DFT results

Sr2Rh4NiSb3 [P-4m2], neutral Sb vacancy (4-fold site), 30-atom cell / r²SCAN / N(E) within ~0.4 eV of EF: 0.702 states/eV per atom / DOS spin polarization near EF: -19.36 % / M_tot per cell: 3.993 μ_B / highest spin moment of any atom: 0.906 μ_B
IrAl₃ [#194], Pt_{Ir}, 25% Pt substitution / WC / N(E) within ~0.4 eV of EF: 0.221 states/eV per atom
YSi3 [I4/mmm], Mn substituting for Y (17-fold site), 1 in 8 / AM05 / N(E) within ~0.4 eV of EF: 0.397 states/eV per atom / DOS spin polarization near EF: -5.83 % / M_tot per cell: 3.743 μ_B / highest spin moment of any atom: 3.519 μ_B
Ta₂NbWSi₈ [#10] / HSE / N(E) within ~0.4 eV of EF: 0.192 states/eV per atom
Y₂PdGa [#225] / HSE / N(E) within ~0.4 eV of EF: 0.485 states/eV per atom
VNbO₄ [#15], Pb_{V}, site fraction 1/4 / GGA-PBEsol / N(E) within ~0.4 eV of EF: 0.340 states/eV per atom / DOS spin polarization near EF: 90.25 % / M_tot per cell: 5 μ_B / highest spin moment of any atom: 1.355 μ_B
Ti₂MoC₂Si [#187], V_{Ti}⁰ (3-fold site), supercell size: 48 atoms / r²SCAN / N(E) within ~0.4 eV of EF: 0.386 states/eV per atom
Ge₂SnTe₄ [#2], Sb_{Ge}, site fraction 1/10 / DFT-LDA / N(E) within ~0.4 eV of EF: 0.401 states/eV per atom
Sr₂Pt₄Si₃ [#5] / GGA-PBEsol / N(E) within ~0.4 eV of EF: 0.521 states/eV per atom
Mo7Ag [P4/mmm] / r2SCAN+rVV10 / N(E) within ~0.4 eV of EF: 0.782 states/eV per atom
Ca₂Pt₃NiSi₄ [#115] / AM05 / N(E) within ~0.4 eV of EF: 0.475 states/eV per atom
Ti₂TaNb₈ [#12] / DFT-LDA / N(E) within ~0.4 eV of EF: 1.491 states/eV per atom
ordered PtS₀.₂₅Se₁.₅Te₀.₂₅ [#8], V_{Se}⁰ (site 4 of 6), supercell size: 24 atoms / rVV10 / N(E) within ~0.4 eV of EF: 0.341 states/eV per atom
MgLaSn [#69] / r2SCAN+SOC / N(E) within ~0.4 eV of EF: 0.443 states/eV per atom
CaLa₂Cu₂Al₇ [#12] / AM05 / N(E) within ~0.4 eV of EF: 0.428 states/eV per atom
ordered Nb₃Se₀.₅S₁.₅ [#38] / MS-B86bl / N(E) within ~0.4 eV of EF: 0.524 states/eV per atom
Ti₁₀Sn₇ [#162], Zr_{Ti} (14-fold site), site fraction 1/20 / GGA-PBEsol / N(E) within ~0.4 eV of EF: 0.880 states/eV per atom
HfPd₄Al₃ [#166], Nb_{Hf}, site fraction 1/4 / r2SCAN+rVV10 / N(E) within ~0.4 eV of EF: 0.457 states/eV per atom
Sn₆Te₂Se₃ [#5] / MS0 / N(E) within ~0.4 eV of EF: 0.378 states/eV per atom
CoMoP₂ [#194] / rMS-RPBEl / N(E) within ~0.4 eV of EF: 0.394 states/eV per atom
CaCuZnAl [#160], V_{Al}⁰, supercell size: 32 atoms / r2SCAN+D4 / N(E) within ~0.4 eV of EF: 0.415 states/eV per atom
SrPd₂Zn [#12], Zn_{Pd}⁰, supercell size: 36 atoms / r2SCAN+SOC / N(E) within ~0.4 eV of EF: 0.338 states/eV per atom
TaCo₄Ag [#216], Au_{Ag}, site fraction 1/4 / GGA-PBEsol / N(E) within ~0.4 eV of EF: 1.303 states/eV per atom / DOS spin polarization near EF: -47.63 % / M_tot per cell: 11.71 μ_B / highest spin moment of any atom: 0.874 μ_B
ScCu4Sn [F-43m] / GAM / N(E) within ~0.4 eV of EF: 0.559 states/eV per atom